Simulation summary

DFT (r2SCAN) run on AcPtSb(10-13) surface (P63/mmc, No. 194) finished: vacuum work function = 3.21 eV
DFT (r2SCAN) run on HfZrO(111) surface (Cmmm, No. 65) finished: vacuum work function = 3.22 eV
DFT (r2SCAN) run on SnBi2Sb2(01-15) surface (P-3m1, No. 164) finished: vacuum work function = 4.14 eV
DFT (PBEsol) run on TiTaN2(10-11) surface (P63/mmc, No. 194) finished: vacuum work function = 3.51 eV
DFT (r2SCAN) run on Li12Ca2La2Te3 (R-3m), (10-14) surface finished: vacuum work function = 2.77 eV
DFT (r2SCAN) run on NbTcB3(170) surface (Cmcm, No. 63) finished: vacuum work function = 4.60 eV
DFT (r2SCAN) run on Si5C6(10-10) surface (R-3c, No. 167) finished: vacuum work function = 5.03 eV
DFT (PBEsol) run on LiRh2Ga3 (P-3m1), (10-10) surface finished: vacuum work function = 3.54 eV
DFT (PBEsol) run on Ti2GaN (P63/mmc), (10-12) surface finished: vacuum work function = 3.56 eV
r2SCAN+rVV10 run on Ti3Ru2OsP3(140) surface (Amm2, No. 38) finished: vacuum work function = 4.35 eV
r2SCAN+rVV10 run on ZrAu3(010) surface (Pmmn, No. 59) finished: vacuum work function = 4.73 eV
DFT (PBEsol) run on Nb6InSb(111) surface (Pm-3, No. 200) finished: vacuum work function = 3.84 eV